{"compound": "a-InGaZnO4 cooled at a rate of 270 × 10¹² K/s", "system": "In atom (bonded to 5 O; 2.72 Å from the defect) at interstitial H (charge +1; as a hydroxyl; nearest metals Ga at 2.5 Å, In at 2.7 Å, Zn at 3.0 Å, In at 3.2 Å and Ga at 3.6 Å)", "method": "r²SCAN", "remark": "such values missed their lab check, which had only other elements; a learned potential made the glass", "quadrupole coupling C_Q of ¹¹⁵In [MHz]": -220, "field-gradient asymmetry η": 0.69}